Computed values

We ran r2SCAN on Zr3Ti2Al4 in C2/m and found that its zirconium 4d density of states at the Fermi energy per eV per zirconium atom is 0.54, its titanium 3d density of states at the Fermi energy per eV per titanium atom is 1.07 and its aluminum 3p density of states at the Fermi energy per eV per aluminum atom is 0.15.

When palladium indium telluride (Pd9In2Te) in P4/mmm, No. 123 is calculated with r2SCAN, the average Bader volume of Pd is 16.2 Å^3, the average Bader volume of In is 14.7 Å^3 and the average Bader volume of Te is 18.6 Å^3.

When gadolinium scandium oxide (Gd3Sc5O12) in Ia-3d, No. 230 is calculated with r²SCAN shifted to the HSE06 gap, the static index of refraction (electronic only) is 1.97, the electronic part of the relative permittivity (εel) is 3.89, the real part of the complex refractive index at 589 nm is 2.01, the V-number is 42, the direct absorption edge (α = 1 μm⁻¹) is 5.98 eV and the computed onset energy in excess of the band gap Eg is 0.44 eV.

We ran r2SCAN on the Ta-Nb-Ru compound Ta4NbRu5 in P4/mmm, No. 123 and found that its electronic DOS at the Fermi energy is 0.75 per eV per atom.

We ran r2SCAN on the Mg-Rh-Cu-Zn compound Mg3Rh3CuZn2 in P-62m, No. 189 and found that its absorption cross section per unit volume of a small sphere in water from 400 to 700 nm is 19 μm²/μm³ and its absorption cross section per unit volume of a small sphere in water from 700 to 1350 nm is 5.4 μm²/μm³.

We ran r²SCAN+rVV10 on Rb2U2NpS6 in C2/m and found that its degree of spin polarization of the current is 100 %.

When yttrium iron cobalt boride (YFeCo3B) in P6/mmm, No. 191 is calculated with r2SCAN, the ⟨q_Bader⟩(Y) is 1.66 e, the ⟨q_Bader⟩(Fe) is -0.04 e, the ⟨q_Bader⟩(Co) is -0.35 e and the ⟨q_Bader⟩(B) is -0.58 e.

When the Y-Ru-Ir compound Y4RuIr in P21/c, No. 14 is calculated with r2SCAN, the ε″ (interband, 0.5 eV) is 37, the ε″ (interband, 0.75 eV) is 38, the ε″ (interband, 1 eV) is 35, the ε″ (interband, 1.25 eV) is 30, the ε″ (interband, 1.5 eV) is 23 and the ε″ (interband, 2 eV) is 19.

We ran r2SCAN on the Ti-Nb-Rh compound Ti2Nb2Rh in I4/mmm, No. 139 and found that its ⟨q_Bader⟩(Ti) is 1.12 e, its ⟨q_Bader⟩(Nb) is -0.33 e and its ⟨q_Bader⟩(Rh) is -1.59 e.

We ran r²SCAN+rVV10 shifted to the HSE06 gap on B2NpO6 in C2, No. 5 and found that its static index of refraction (electronic only) is 1.75, its electronic part of the relative permittivity (εel) is 3.08, its real part of the complex refractive index at 589 nm is 1.78, its long-wavelength refractive-index anisotropy is 0.107, its birefringence value (Δn) at λ = 589 nm is 0.104 and its V-number is 44.

We ran r2SCAN on the Cr-Ni-Sn compound Cr2Ni9Sn in P4/mmm, No. 123 and found that its unscreened Drude plasma energy is 2.71 eV, its minimum unscreened plasma energy over polarizations is 2.13 eV, its lowest plasmon energy ħω_pl is 12.82 eV, its plasmonic quality factor −ε1/ε2 at 633 nm is 0.41, its solar-weighted absorptance of an optically thick sample is 34 % and its visible light transmission (VLT) through a 10 nm film is 16 %.

When Fe5MnO24P6 in P1, No. 1 is calculated with r²SCAN+U, the average Bader volume of Mn is 7.8 Å^3, the average Bader volume of Fe is 8.0 Å^3, the average Bader volume of P is 2.8 Å^3 and the average Bader volume of O is 14.9 Å^3.

When gadolinium rhodium telluride (GdRhTe) in F-43m, No. 216 is calculated with r2SCAN, the magnetization is 1.16 T.

When C6H4BrCu2N5 in Cc, No. 9 is calculated with r²SCAN+rVV10 shifted to the HSE06 gap, the computed onset energy in excess of the band gap Eg is 0.16 eV, the direct absorption edge (α = 10 μm⁻¹) is 2.76 eV, the direct optical absorption coefficient α at λ = 589 nm is 0.00 per μm and the ideal solar conversion efficiency of a 0.5 micron thick PV cell without phonon-assisted absorption is 10.4 %.

When cesium thallium thulium chloride (CsTl2TmCl6) in R3, No. 146 is calculated with r²SCAN+rVV10, the formation energy per atom is -2.03 eV per atom.

We ran r²SCAN+rVV10 on potassium cadmium telluride (K6CdTe4) in P63mc, No. 186 and found that its DOS effective mass md* of the conduction band is 0.31 m_0, its conduction band effective density of states Nc at room temperature is 4.4e+18 per cm³, its gap to the next-higher conduction band is 0.94 eV, its mh* is 1.1 m_0, its valence band DOS mass is 1.5 m_0 and its Nv at room temperature is 4.5e+19 per cm³.

We ran r²SCAN+rVV10 on BCl3 in P63/m, No. 176 and found that its elastic tensor component C11 is 18.5 GPa, its elastic tensor component C12 is 3.1 GPa, its elastic tensor component C13 is 4.1 GPa, its elastic tensor component C33 is 14.0 GPa and its elastic tensor component C44 is 3.3 GPa.

When palladium zinc antimonide (Pd6ZnSb) in P4/mmm, No. 123 is calculated with r2SCAN, the formation energy per atom is -0.37 eV per atom.

We ran r2SCAN on the Sc-Ni-Pd-Ag compound Sc4NiPd2Ag in R-3m, No. 166 and found that its principal EFG component Vzz at the Ni site is 1.47 ×10²¹ V/m², its Ni quadrupolar asymmetry parameter ηQ is 0.00, its magnitude of the Ni quadrupole coupling constant is 5.76 MHz, its highest pure quadrupole resonance frequency of nickel is 2.88 MHz, its principal EFG component Vzz at the Pd site is -0.24 ×10²¹ V/m² and its Pd quadrupolar asymmetry parameter ηQ is 0.00.

When nickel vanadium selenide (NiV2Se5) in Cmcm, No. 63 is calculated with r²SCAN+rVV10, the nickel 3d density of states at the Fermi energy per eV per nickel atom is 0.21, the vanadium 3d density of states at the Fermi energy per eV per vanadium atom is 0.45 and the selenium 4p density of states at the Fermi energy per eV per selenium atom is 0.13.

We ran r²SCAN+rVV10 on Sb2Se4Sr in Cmcm, No. 63 and found that its average volume per atom is 27.8 Å3/atom.

We ran r2SCAN on Gd3MnGaS7 in P63 and found that its electron mass m* in the basal (ab) plane is 49 m_0 and its electron effective mass along c is 1.7 m_0.

When Ni2Ge in P4/nmm is calculated with r2SCAN, the Ni 3d electron count per atom (filled states) is 8.9, the centre of gravity of the occupied Ni 3d states with respect to the Fermi energy is -2.28 eV, the Ge 4s electron count per atom (filled states) is 1.5, the centre of gravity of the occupied Ge 4s states with respect to the Fermi energy is -9.91 eV, the Ge 4p electron count per atom (filled states) is 3.1 and the centre of gravity of the occupied Ge 4p states with respect to the Fermi energy is -4.60 eV.

When As2Ba2Mg2O in C2/m, No. 12 is calculated with r2SCAN, the O 2p electron count per atom (filled states) is 5.4 and the O 2p-band center vs. VBM (occupied states) is -3.22 eV.